First-principles data

Task: estimate the r2SCAN+rVV10, from the optical spectrum result for Pd$_2$Te$_4$Se$_3$ [R3].
Answer: plasma energy of the free electrons 4.31 eV

Q: What does r2SCAN, from the optical spectrum give for Zr$_2$CSb [P6$_3$/mmc]?
A: The plasma energy of the free electrons is 4.83 eV.